r2SCAN gives interstitial W in a-SiN:H with 20 at.% H (charge state 0, averaged over the lowest-energy site in each cell) (remark: this method missed its lab check; the glass is a bond-switching model) a first-neighbour distance of the W atom of 1.73 angstrom.